At the PBEsol+D3(BJ) level, ordered Cs0.25K0.5Rb0.25I0.5Br0.5 [I-4m2] shows a formation energy referenced to the I4/mmm phases of CsRb3I2Br2 and CsK3I2Br2 of -2.129 meV per atom.